First-principles data

PdSnSe4 (space group C2/m), initial symmetry P-1 | r2SCAN+rVV10 | closest interatomic contact involving palladium: 2.528 Å
PdIn (space group C2/m) | r²SCAN | closest interatomic contact involving palladium: 2.681 Å